First-principles data

crystal	space group	method	absorption of a small sphere in water (400 to 700 nm) [μm²/μm³]	absorption of a small sphere in water (700 to 1350 nm) [μm²/μm³]
TiNbSn	P63/mmc	r2SCAN	14	4.4
BiZnNi	P21/m, monoclinic	r2SCAN	14	3.8
SnIn3Cu8	R3m, rhombohedral	r2SCAN	12	2.1
Al3Cu2Hf2	Cmcm, orthorhombic	r2SCAN	13	4.6